FeTe2O5 (Pna2_1) was studied in r2SCAN+U, where its NN Te–O separation equals 1.86 Å and its NN Fe–O separation equals 2.09 Å.